Calculated properties

Crystal & System & Functional & Remark & Result \\
\hline
bare TiN(100) surface & reaction 2 C2H5S* → C4H10S* + S* at a full inhibitor layer of ethanethiol (bound by EtSH → C2H5S* + ½ H2; 5.0 per nm²), cell footprint 1.78 nm² & transition-state theory on optB88-vdW//r²SCAN+rVV10 & r2SCAN+rVV10 missed its lab check on layers' densities and losses; other bonds change too; the products may lie far above their lowest places; with estimated vibrations & log10 of the backward rate constant (s⁻¹) at 250 °C 1.3 \\
bare Cu(111) surface & reaction C2H5S* → C2H5* + S* at a full inhibitor layer of diethyl disulfide (bound by Et2S2 → 2 C2H5S*; 2.7 per nm²), cell footprint 1.48 nm² & transition-state theory on r²SCAN+rVV10 & this method missed its lab check on layers' densities and losses; the products may lie far above their lowest places; with estimated vibrations & log10 of the backward rate constant (s⁻¹) at 250 °C 4.4 \\
bare Mo(110) surface & reaction Ru(EtCp)(dmpd) → C14H19Ru* + H* (by C-H scission; Ru(EtCp)(dmpd) = (2,4-dimethylpentadienyl)(ethylcyclopentadienyl)ruthenium), 1.12 nm² surface unit cell, gas-phase pressure of 10 Pa & transition-state theory on optB88-vdW//r²SCAN+rVV10 & r2SCAN+rVV10 missed its lab check on sticking probabilities; a lower path may exist & log10 of the backward rate constant (s⁻¹) at 250 °C 2.3; base-10 logarithm of the reactive sticking coefficient, 250 °C 0.0 \\
W(110) with a (2×1) overlayer of 0.5 ML O in threefold hollow sites & reaction Hf(NMe2)4 → C8H23HfN4* + H* (by C-H scission, on the surface's metal atoms; Hf(NMe2)4 = tetrakis(dimethylamido)hafnium) at a full inhibitor layer of aniline (bound by aniline → C6H6N* + ½ H2; 3.5 per nm²), less one molecule per cell,, 1.70 nm² surface unit cell, gas-phase pressure of 10 Pa & transition-state theory on r²SCAN+rVV10 & not checked against measurements; a product has no bond to the surface, and might desorb; with estimated vibrations & log10 of the backward rate constant (s⁻¹) at 250 °C 11.3 \\
bare Ru(0001) surface & reaction C7H18NSi* + H2 → SiMe3(NEt2) + H* at a full inhibitor layer of (diethylamino)trimethylsilane (bound by SiMe3(NEt2) → SiC7H18N* + ½ H2; 1.9 per nm²), 1.57 nm² surface unit cell, gas-phase pressure of 10 Pa & transition-state theory on rev-vdW-DF2//r²SCAN+rVV10 & r2SCAN+rVV10 missed its lab check on layers' densities and losses; the saddle covers only part of the step & log10 of the backward rate constant (s⁻¹) at 250 °C 9.1; base-10 logarithm of the reactive sticking coefficient, 250 °C -2.6 \\
bare C54-TiSi2(001) & reaction [C2H3O2]* + Hf(NMe2)4 → NMe2* + [C2H3O2]Hf(NMe2)3* (Hf(NMe2)4 = tetrakis(dimethylamido)hafnium) at a full inhibitor layer of acetic acid (bound by AcOH → C2H3O2* + H*; 3.2 per nm²), 1.57 nm² cell, gas at 10 Pa & transition-state theory on rev-vdW-DF2//r²SCAN+rVV10 & not checked against measurements; from a constrained structure, not a true saddle; the slab has a lower form; with estimated vibrations & log10 of the backward rate constant (s⁻¹) at 250 °C 11.3 \\
pristine NiSi(010) in the Pnma setting, where b is the smallest lattice parameter & reaction [C4H9S]* + Hf(NMe2)4 → NMe2* + [C4H9S]Hf(NMe2)3 (Hf(NMe2)4 = tetrakis(dimethylamido)hafnium) at a full inhibitor layer of butanethiol (bound by BuSH → C4H9S* + H*; 4.4 per nm²), less one molecule per cell,, 1.13 nm² surface unit cell, gas-phase pressure of 10 Pa & transition-state theory on rev-vdW-DF2//r²SCAN+rVV10 & not checked against measurements; from a constrained structure, not a true saddle; other bonds change too; the reference layer relaxed to a lower form; the slab has a lower form; with estimated vibrations & log10 of the backward rate constant (s⁻¹) at 250 °C -9.5 \\
a-HfO$_{2}$ with an OH site density of 6.7 sites/nm² & reaction Hf(NEtMe)4 → HfC12H32N4(H)* (in which the surface's O-H bond parts, with what it took from the surface in brackets; Hf(NEtMe)4 = tetrakis(ethylmethylamido)hafnium) at a full inhibitor layer of butylphosphonic acid (bound by BuPO3H2 + OH* → PC4H10O3* + H2O; 3.3 per nm²), less one molecule per cell,, 1.19 nm² surface unit cell, gas-phase pressure of 10 Pa & transition-state theory on HSE06-D3(BJ)//r²SCAN+rVV10 & not checked against measurements; from a constrained structure, not a true saddle; one patch of a glass that a learned potential made; with estimated vibrations & log10 of the backward rate constant (s⁻¹) at 250 °C 6.8 \\
amorphous Si$_{3}$N$_{4}$ with 4.3 NH$_{2}$ and 4.3 NH per 100 Å² of surface & reaction [C2H5S2]* + Ru(tmm)(CO)3 → [C2H5S2]Ru(tmm)(CO)2* + CO (Ru(tmm)(CO)3 = tricarbonyl(trimethylenemethane)ruthenium) at a full inhibitor layer of 1,2-ethanedithiol (bound by ethanedithiol + NH2* → C2H5S2* + NH3; 3.4 per nm²), 1.16 nm² surface unit cell, gas-phase pressure of 10 Pa & transition-state theory on rev-vdW-DF2//r²SCAN+rVV10 & not checked against measurements; an unconfirmed saddle; its edge-sharing tetrahedra may be unusually reactive; one patch of a glass that a learned potential made; the reference layer relaxed to a lower form; the slab has a lower form; with estimated vibrations & log10 of the backward rate constant (s⁻¹) at 250 °C 3.5; base-10 logarithm of the reactive sticking coefficient, 250 °C -16.2 \\
OH-terminated a-WO$_{3}$ (4.1 OH/nm²) as a model for tungsten native oxide & reaction C5H13O3Si* + H2 → C5H14O3Si + H* at a full inhibitor layer of trimethoxy(propyl)silane (bound by Si(nPr)(OMe)3 + H* → SiC5H13O2* + CH4O; 2.0 per nm²), 1.46 nm² surface unit cell, gas-phase pressure of 10 Pa & transition-state theory on rev-vdW-DF2//r²SCAN+rVV10 & r2SCAN+rVV10 missed its lab check on layers' densities and losses; one patch of a glass that a learned potential made; the reference surface relaxed to a lower form & log10 of the backward rate constant (s⁻¹) at 250 °C 8.8; base-10 logarithm of the reactive sticking coefficient, 250 °C -22.3 \\
a-Al$_{2}$O$_{3}$ with an OH site density of 7.2 sites/nm² & reaction WF6 → WF5* + F* at a full inhibitor layer of bis(dimethylamino)dimethylsilane (bound by SiMe2(NMe2)2 + H* → SiC4H12N* + C2H7N; 1.8 per nm²), 1.11 nm² surface unit cell, gas-phase pressure of 10 Pa & transition-state theory on r²SCAN+rVV10 & not checked against measurements; a product has no bond to the surface, and might desorb; a surface atom is drawn up, over an unknown barrier; from a constrained structure, not a true saddle; one patch of a glass that a learned potential made; other bonds change too; the slab has a lower form; the top may be a constrained point on the way into the layer; with estimated vibrations & log10 of the backward rate constant (s⁻¹) at 400 °C -3.1 \\